DFT results

Crystal & Space group & Case & Functional & Remark & Result \\
\hline
C & Fd-3m & Co on C's site, in its lowest form at each charge & HSE06 & - & lowest of the three principal elastic dipole components, charge -1, Fermi level pinned to the VBM (positive = lattice dilation) 16.1 eV; P$_{2}$ (principal elastic dipole components ordered P$_{1}$ ≤ P$_{2}$ ≤ P$_{3}$, positive = expansive), q = -1, E$_{F}$ = E$_{VBM}$ 29.9 eV; P$_{1}$ in the -1 charge state for E$_{F}$ = E$_{v}$ (elastic dipole principal values ordered P$_{1}$ ≥ P$_{2}$ ≥ P$_{3}$, positive for dilatation of the crystal) 29.9 eV \\
amorphous Ga-Zn oxide (Ga:Zn = 1:5) & - & Ga atom (with a share of the trapped electrons; neighbours O at 1.84, 1.86 and 1.91 Å; nearest metal Ga at 2.59 Å; 1.44 Å from the defect) at an O vacancy (charge 0; the missing O was bonded to 2 Ga and 1 Zn; nearest metals Ga at 1.4 Å, Ga at 1.6 Å, Zn at 1.7 Å, Zn at 3.3 Å and Zn at 3.4 Å) & HSE06 on r2SCAN geometries & such values missed their lab check; a learned potential made the glass & ⁷¹Ga quadrupole coupling C_Q (eQV_zz/h) 16.5 MHz; η$_{Q}$ 0.37 \\
bare (0001)-oriented ruthenium surface & - & C atom (bonded to 3 H and Hf; one of 2 alike) of intact adsorbed HfCp2Me2, surface coverage 0.99 nm⁻² & RPBE ΔSCF on r2SCAN+rVV10 geometries & its lab check passed, but had no case like this; at best metastable, as a reacted form is lower; the hole is probably overscreened in this small cell; a charge-transfer final state, so the main line may lie higher & C 1s core-electron binding energy (CEBE) from E$_{F}$ on a scale anchored to one measured line 283.66 eV \\
reaction CCCHCHCC* → CHCHCC* + C2* on Si/Ti-terminated C54-TiSi2(131) (axes a < b < c) & - & - & harmonic transition-state theory on rev-vdW-DF2 & this method missed its lab check on barriers; the saddle has no imaginary mode on a rigid slab; a much lower path may exist; the saddle is mainly another motion than the bond's breaking & 200 °C forward rate constant, log10(k/s⁻¹) -4.9; 300 °C forward rate constant, log10(k/s⁻¹) -1.7; 400 °C forward rate constant, log10(k/s⁻¹) 0.5; log10(k$_{rev}$/s⁻¹) at 300 °C, per site at unit coverages -1.1 \\
reaction Cu(P(CH3)3)(acac)* → Cu(acac)* + P(CH3)3* on Al-terminated θ-CuAl2(001) & - & acac: acetylacetonate & harmonic transition-state theory on optB88-vdW//rev-vdW-DF2 & the same calculation in rev-vdW-DF2 missed its lab check on barriers; the barrier may be far too high, as the path may not begin at the reactant's lowest pose & log10 of the reactive uptake coefficient per gas-surface collision at T = 300 °C 0.0 \\
protonolysis reaction TiI4 + (CH3)2NNH2 → Ti(CH3N(CH3)NH)I3 + HI in the gas phase & - & - & transition-state theory with Eckart tunneling on ωB97M-V//ωB97X-D3(BJ) & this method missed its lab check on rates; overstated, as the saddle lies below the reactants & log10(k$_{∞}$/k$_{coll}$) at 100 °C -5.4; log10(k$_{∞}$/k$_{coll}$) at 200 °C -5.5; log10(k$_{∞}$/k$_{coll}$) at 300 °C -5.6; log10(k$_{∞}$/k$_{coll}$) at 400 °C -5.6 \\
wz-AlN:Ca,Hf with 12.5% Ca and 12.5% Hf as percentages of all cation sites & - & zero stress, one Al$_{36}$Ca$_{6}$Hf$_{6}$N$_{48}$ special quasirandom structure (SQS) & HSE06 & the same calculation in r2SCAN+rVV10 missed its lab check & thickness coupling coefficient kt² 13.3 % \\
CsCl-type AuY & - & r2SCAN lattice parameters and atomic positions & r2SCAN + Boltzmann transport with a constant mean free path & not checked against measurements & three-axis average of the transverse orbital MR at a field-mean free path product of 100 T nm 0.65 %; three-axis average of the transverse orbital MR at a field-mean free path product of 1000 T nm 19 %; three-axis-averaged longitudinal orbital magnetoresistance at Bλ = 100 T·nm 0.25 %; three-axis-averaged longitudinal orbital magnetoresistance at Bλ = 1000 T·nm 5.0 % \\